1. orthorhombic Al3B2As5 (space group Imm2, no. 44), at the lattice parameters of Al3B2P5: r²SCAN calculated E_g^dir 0.480 eV
2. monoclinic AlBN2 (space group Pm, no. 6), -1% uniaxial deformation along [100]: LDA (remark: doubtful: it relaxed to a cell whose proportions differ from the given one's by over 8%) wavenumber of the lowest-lying optical phonon at the Brillouin zone centre (negative if imaginary) 265.1 cm-1
3. monoclinic RhCuTe4 (space group P2/m, no. 10): PBEsol E_f -0.24 eV per atom
4. triclinic ordered BiClI1.5Br0.5 (space group P1, no. 1): rVV10 (remark: doubtful) harmonic mean of the directional hole effective masses 0.876 m_e
5. tetragonal NbRu2Fe (space group I4/mmm, no. 139): PBEsol+DMFT max. long-lived d moment (PM state) 2.829 μ_B, largest unscreened (instantaneous) d-shell local moment 2.995 μ_B
6. orthorhombic CaPdRuSiGe (space group C2221, no. 20): HSE06 bulk modulus B 118 GPa
7. rhombohedral Sc4In2AlN7 (space group R3m, no. 160): PBEsol (remark: doubtful) lattice contribution to the c-axis thermal conductivity at 300 K 6.618 W m-1 K-1
8. rhombohedral Sr3LaY3O9 (space group R3, no. 146): HISS+SOC calculated E_g^dir 5.786 eV